Simulation summary

| formula | symmetry | functional | shear modulus [GPa] | Young's modulus of elasticity [GPa] | lateral contraction ratio ν | density ρ [g cm⁻³] | bulk modulus (K) [GPa] | universal anisotropy index A^U |
|---|---|---|---|---|---|---|---|---|
| FeSeS | P2$_1$3 | DFT-r2SCAN | 123 | 285 | 0.16 | 6.35 | 138 | 0.23 |